We ran PET-OMat-S (machine-learned potential) on RbCsTe₃ (Cmc2₁, #36) and found that its bulk modulus B is 11 GPa.
We ran SCAN+rVV10 on In replacing Cd (site 1 of 5) in ZnCd₅S₅Te (P3m1, #156) (substituted fraction x = 1/20) (remark: doubtful: it includes the strain energy of another functional's geometry) and found that its substitution energy is 1.00 eV.
When Nb₂ZrN (P4/nmm, #129) is calculated with PBEsol+DMFT, the largest persistent d-electron local moment in the paramagnet is 0.132 Bohr magnetons, the largest instantaneous d-shell magnetic moment is 1.736 Bohr magnetons and the effective mass enhancement is 1.099.
When W3Se4STe (Cm) is calculated with PET-OMat-S+D3(BJ) (machine-learned potential), the bulk modulus B is 56 GPa.
When Zn replacing Mn in AlB2-type manganese diboride (substituted fraction x = 1/8) is calculated with HSE06, the mean density of states in a window of roughly ±0.4 eV centred on EF is 0.130 states/eV per atom, the DOS spin polarization near EF is -20.24 %, the total magnetic moment per cell is 4.394 Bohr magnetons and the largest on-site spin moment is 3.813 Bohr magnetons.
We ran r2SCAN on Sb replacing Se in a sheet of VZr₂Se₆ (substituted fraction x = 1/24) and found that its mean density of states in a window of roughly ±0.4 eV centred on EF is 0.314 states/eV per atom, its DOS spin polarization near EF is 73.84 %, its total magnetic moment per cell is 7 Bohr magnetons and its largest on-site spin moment is 1.697 Bohr magnetons.
We ran r2SCAN on Ga₃In₂AsSb₄ (Imm2, #44) and found that its cell parameter a is 4.386 angstrom, its b-axis lattice constant is 4.398 angstrom, its c lattice constant is 31.11 angstrom, its density ρ is 5.538 g/cm³, its mean nearest-neighbour distance is 2.654 angstrom and its minimum nearest-neighbour distance is 2.554 angstrom.
We ran PET-MAD-S 1.6 (machine-learned potential) on the neutral Ta vacancy (12-fold site) in Ta₅Sb₄ (I4/m, #87) (27-atom supercell, Sb-rich conditions) and found that its defect formation energy is 2.74 eV.
We ran TASK on the (110) surface plane of AgIrSc₂ (Fm3̄m, #225) (film 9.3 angstroms in thickness) and found that its E_vac − EF is 3.33 eV.
When V₂Ti₂C₃ (C2/m, #12) is calculated with PET-OMat-S (machine-learned potential), the formation energy per atom is -0.75 eV atom⁻¹.
When the neutral Si vacancy in AuLaSi (P6₃/mmc, #194) (24-atom cell, μi = μi(pure element)) is calculated with PBEsol, the defect formation energy is 2.12 eV.
When ZrPd2Si2 (Cmc21) is calculated with r2SCAN, the cell parameter a is 3.837 angstrom, the b-axis lattice constant is 11.24 angstrom, the c lattice constant is 7.340 angstrom, the density ρ is 7.558 g/cm³, the mean nearest-neighbour distance is 2.443 angstrom and the minimum nearest-neighbour distance is 2.311 angstrom.
When Cd replacing Ga in AlGaPdRu (Pmmm, #47) (substituted fraction x = 1/8) is calculated with HSE06, the substitution energy is 1.18 eV.
When Pd substituting for Pt (site 3 of 4) in Fe2CoPt3 (P4/mmm) (16.7% Pd) is calculated with optPBE-vdW, the mean density of states in a window of roughly ±0.4 eV centred on EF is 0.933 states/eV per atom, the DOS spin polarization near EF is -44.93 %, the total magnetic moment per cell is 16.93 Bohr magnetons and the largest on-site spin moment is 2.827 Bohr magnetons.
We ran LDA on NbVMo6 (P4/mmm) and found that its mean density of states in a window of roughly ±0.4 eV centred on EF is 0.562 states/eV per atom.
When LaPtPdIn (R3m) is calculated with r2SCAN, the mean density of states in a window of roughly ±0.2 eV centred on EF is 0.504 states/eV per atom and the mean Fermi velocity ⟨vF⟩ is 5.829 10⁵ m/s.
When a neutral Sb vacancy in FrNa2SbS4 (I-42m) (32-atom cell) is calculated with PBEsol, the total magnetic moment per cell is 5 Bohr magnetons and the largest on-site spin moment is 0.948 Bohr magnetons.
We ran BLYP+U+SOC on Zn₄Eu₂Si₃Ge (Amm2, #38) and found that its mean density of states in a window of roughly ±0.4 eV centred on EF is 0.269 states/eV per atom, its largest on-site spin moment is 6.695 Bohr magnetons and its maximum absolute site-resolved orbital moment m_orb is 0.036 Bohr magnetons.
When a neutral Cu interstitial in MgZrSi2O7 (C2) (33-atom cell, from the pure elements) is calculated with PBEsol, the defect formation energy is 4.37 eV.
We ran HISS+SOC on the (11-20) surface of LiLa2TaO6 (R-3) (8.5 Å film) (remark: doubtful: the cells may differ in a second way, such as a distortion that only some of them made, so their differences needn't come from the stated change) and found that its ionization potential (IP) is 7.78 eV.
When a neutral N vacancy (site 3 of 3) in ZrNb5N6 (P-6m2) (48-atom cell, from the pure elements) is calculated with HSE06 (remark: doubtful: it includes the strain energy of another functional's geometry), the defect formation energy is 3.29 eV.
We ran r2SCAN on AuAg (P-6m2) and found that its cell parameter a is 2.889 angstrom and its c lattice constant is 4.817 angstrom.
We ran HSE06 on MgKSbBr₆ (P312, #149) and found that its bulk modulus B is 13 GPa.
When ZrBrCl (R3m, #160) is calculated with r2SCAN+D3(BJ), the orientationally averaged effective hole mass (harmonic average) is 0.663 m_e.